Simulation summary

With r2SCAN meta-GGA, we obtain for CGeSi6 [Cm] a ρ of 2.994 g/cm^3, a nearest-neighbor distance averaged over all atoms of 2.142 Å, a lattice parameter along the a axis of 12.18 Å, a cell parameter along the b axis of 3.663 Å, a lattice constant c of 6.391 Å and an angle β between the conventional lattice vectors a and c of 99.98 degrees.
With r2SCAN+SOC, we obtain for AuSrBaGe [R3m] an electronic density of states near the Fermi level (within about 0.2 eV) of 0.699 states/eV per atom and an average electron speed at the Fermi level of 3.020 10⁵ m/s.
Calculations on Na2TiCl6 [P-3m1] with r2SCAN meta-GGA yield a heat of formation of -1.9 eV/atom.
Calculations on HfNb2N [P4/nmm] with DFT (PBEsol) yield a lowest optical phonon frequency at Γ (imaginary shown as negative) of 71.17 cm^-1.